Calculated properties

- gas-phase dissociation ZrF(NMe2)2⁺ → Zr(NMe2)2 + F⁺: ωB97M-V//ωB97X-D3(BJ) (remark: not checked against measurements; a ground state's spin is unsure; spin-contaminated) dissociation energy at 0 K 18.52 eV